| Crystal | Symmetry | Theory | Largest squared electromechanical coupling factor for thickness-shear vibration [%] | Maximum e31,f [C m⁻²] | Maximum piezoelectric energy-harvesting figure of merit (FOM) [GPa] |
|---|---|---|---|---|---|
| YCuZnAs2 | P3m1 | r2SCAN meta-GGA | 4.5 | 0.71 | 2.1 |
| wurtzite BeS | - | r2SCAN meta-GGA | 0.4 | 0.18 | 0.51 |